Sc_Si in the outermost plane of the mixed Mo/Si-terminated tetragonal MoSi2(110) surface
functional: rev-vdW-DF2
height of the scandium atom over the uppermost atoms of the pristine surface: 0.66 Å
Sc offset from the lattice site: 0.66 Å
d_min(Sc–Si): 2.66 Å
d_min(Sc–Mo): 2.79 Å
QTAIM charge of Sc: 1.30 e
Δr_max (host atoms): 0.10 Å